First-principles data

compound, symmetry, system, method, remark, result
In2Hg, I4/mmm, "cadmium-for-indium substitution (Cd_In), Cd doping level: 5.56%", PBE+D3(BJ), -, density of states within about 0.4 eV of the Fermi level 0.388 states/eV per atom
AgO, P42/mmc, "nitrogen-for-oxygen substitution (N_O), 1 out of 16", optB88-vdW, -, density of states within about 0.4 eV of the Fermi level 0.474 states/eV per atom
IrNiCu2Al4, Cmmm, -, rSCAN, -, density of states within about 0.4 eV of the Fermi level 0.322 states/eV per atom
NbZr2HfO8, Cmm2, -, WC, doubtful, density of states within about 0.4 eV of the Fermi level 0.350 states/eV per atom
ordered Ba0.5Ca0.5Al2, Pmmm, "neutral aluminum-on-calcium antisite defect (Al_Ca), 24-atom simulation cell", DFT-PBE, -, density of states within about 0.4 eV of the Fermi level 0.505 states/eV per atom
InLa6Mg, P1, -, DFT (r2SCAN), -, density of states within about 0.4 eV of the Fermi level 1.197 states/eV per atom
Nb2TaN3, P-6m2, "carbon-for-nitrogen substitution (C_N) (next to 6 Nb), 1 out of 12", DFT-PBEsol, doubtful, density of states within about 0.4 eV of the Fermi level 0.201 states/eV per atom
6R-TaS2, -, -, r2SCAN+rVV10, -, density of states within about 0.4 eV of the Fermi level 0.496 states/eV per atom
Ni6PGa2, P-62m, -, DFT (LDA), -, density of states within about 0.4 eV of the Fermi level 0.443 states/eV per atom
ordered Si2.5Ge0.5C2, Cm, "nitrogen-for-carbon substitution (N_C) (site 4 of 4), N doping level: 25%", DFT (LDA), -, density of states within about 0.4 eV of the Fermi level 0.171 states/eV per atom
NbSiC2, P63mc, "neutral hydrogen at an interstitial site (H_i), 32-atom simulation cell", DFT-PBEsol, "doubtful: the average over energy may be far from the value at the Fermi level itself, and can even change the other way", density of states within about 0.4 eV of the Fermi level 0.385 states/eV per atom
Heusler VMn2Al, Fm-3m, "Ga substituting for Al, 25% Ga", DFT-PBEsol, doubtful, density of states within about 0.4 eV of the Fermi level 0.689 states/eV per atom; net spin moment of the cell 7.845 μB; largest spin moment on one atom 1.303 μB
Ir7Sc4Si6, Im-3m, "neutral nitrogen at an interstitial site (N_i), 34-atom simulation cell", DFT-PBEsol, -, density of states within about 0.4 eV of the Fermi level 0.388 states/eV per atom
Ir3LaGe2, P6/mmm, "lutetium-for-lanthanum substitution (Lu_La), 1 out of 6", DFT-PBEsol, -, density of states within about 0.4 eV of the Fermi level 0.339 states/eV per atom
BaCaTiNbO6, Pmmm, -, DFT-PBE, -, density of states within about 0.4 eV of the Fermi level 0.209 states/eV per atom
IrTi2ZrHf4Si8, Pm, -, optB88-vdW, -, density of states within about 0.4 eV of the Fermi level 0.439 states/eV per atom